First-principles data

r²SCAN gives Nb7Pt (space group R-3m) an electric field gradient V$_{zz}$ at Pt of 9.34 ×10²¹ V/m² and a platinum electric field gradient (EFG) asymmetry parameter of 0.00.

r²SCAN gives Fe$_{5}$Co$_{6}$Ir (space group Cmmm, No. 65) an electric field gradient V$_{zz}$ at Ir of 2.70 ×10²¹ V/m², an iridium electric field gradient (EFG) asymmetry parameter of 0.16, a magnitude of the Ir quadrupole coupling constant of 53.3 MHz and a highest-frequency Ir NQR line of 26.7 MHz.